Ca₂Pt₄Zn₃In (P4̄m2, No. 115) by DFT-r2SCAN -> worst-axis ρ0λ 19.8 ×10⁻¹⁶ Ω m²
Hf₂Cu₂Sn (Cmmm, No. 65) by DFT-r2SCAN -> volume per atom 18 Å³/atom